Calculated properties

SrInP in Pnma, (100) surface, 7.4 Å film by GGA-PBEsol -> γ_surf 0.82 J/m2
titanium(II) sulfide (TiS) in I41md, (110) surface plane, 11.3 Å film by r²SCAN -> EA 3.08 eV
Cu4Pd in C2/m by GGA-PBEsol (remark: doubtful: it relaxed to a cell whose proportions differ from the given one's by over 8%; without LO-TO splitting) -> highest optical phonon frequency at Γ 233 cm-1
LaYNiCu in Amm2, neutral Ni-on-Cu antisite, 24-atom cell by GGA-PBEsol -> electronic DOS in a window of about ±0.4 eV centered on the Fermi energy 0.849 states/eV per atom
HfSc3C2Sb2 in P3m1, lutetium on the scandium site (Lu(Sc)) (site 2 of 3), 1 in 12 by HSE06 -> ΔE_sub 0.30 eV
TiPdGe in P63mc by HSE06 (remark: doubtful: it includes the strain energy of another functional's geometry) -> formation energy per atom -0.74 eV atom⁻¹
ordered Ga0.2Al0.8N in Cm, neutral nitrogen vacancy defect (Vac(N)) (site 2 of 5), 50-atom cell, from the pure elements by r²SCAN+D3(BJ) (remark: doubtful: it includes the strain energy of another functional's geometry) -> formation enthalpy 5.26 eV
Mg5Pt2 in C2/c, (001) surface, 3.7 Å film by r²SCAN -> average nearest-neighbour interatomic distance 2.578 Å, film thickness measured between the outermost atomic centers 3.748 Å, min. internuclear distance 2.490 Å
EuLi2GeS4 in I-42m, (100) surface plane, 9.7 Å film by GGA-PBEsol -> max. atomic spin moment m_s 6.819 Bohr magnetons
BiZnTi6 in Pm-3, indium on the bismuth site (In(Bi)), 1 in 4 by GGA-PBEsol -> ΔE_sub -0.07 eV
Zn4AuHf in P6/mmm, (11-20) surface plane, 6.4 Å film by r²SCAN+D3(BJ)+SOC -> workfunction 4.56 eV
CrMn5Fe2 in I4/mmm, neutral Cr vacancy, 32-atom cell by r²SCAN (remark: doubtful: the cell may not be fully relaxed) -> average outward breathing displacement of the defect's nearest neighbours -0.064 Å, maximum displacement of a host atom from its unrelaxed position 0.225 Å
MnFe2PdNi2 in P4/mmm, (110) surface, 5.5 Å film by r²SCAN -> electronic DOS in a window of about ±0.2 eV centered on the Fermi energy 0.627 states/eV per atom, DOS spin polarization near E_F -56.63 %, max. atomic spin moment m_s 4.139 Bohr magnetons
MnVCa2O7 in Cm, neutral calcium self-interstitial (Ca(i)), 33-atom cell by DSH -> calculated widest DOS gap near the Fermi level E_F 4.482 eV, calculated E_gap (HOMO-LUMO) 4.482 eV, total magnetization of the cell 8 Bohr magnetons, max. atomic spin moment m_s 2.808 Bohr magnetons
InPd3 in Pm-3m by AM05 -> electronic DOS in a window of about ±0.4 eV centered on the Fermi energy 0.778 states/eV per atom
Pt12ScY3 in P4/mmm, calcium on the yttrium site (Ca(Y)) (site 2 of 2), 1 in 6 by r²SCAN -> electronic DOS in a window of about ±0.4 eV centered on the Fermi energy 0.652 states/eV per atom
Ga4PtRu3 in R-3m, (10-10) surface plane, 6.1 Å film by r²SCAN -> γ_surf 2.10 J/m2
CuCo2Hf3 in P4/mmm, (110) surface plane, 8.9 Å film by GGA-PBEsol -> workfunction 3.96 eV
ZnTl2F4 in I4/mmm, (001) surface plane, 20.7 Å film by LDA -> ionization potential 6.15 eV
KTl2Br3 in Immm, (010) surface, 6.5 Å film by r²SCAN -> γ_surf 0.10 J/m2
LaPdMnGe2 in I-4m2 by GGA-PBEsol (remark: without LO-TO splitting) -> highest optical phonon frequency at Γ 233 cm-1
YInO3 in Pnma, (100) surface, 8.7 Å film by HISS -> ionization potential 7.27 eV
La2Ni3AlGe4 in C222, Si substituting for Ge (site 1 of 3), 1 in 12 by HSE06 -> ΔE_sub -0.22 eV
Al6As5P in Cm by LDA -> AlAs–AlP mixing energy (F-43m endmembers as reference) 2.338 meV atom⁻¹, hole conductivity effective mass (directional harmonic mean) 0.256 m₀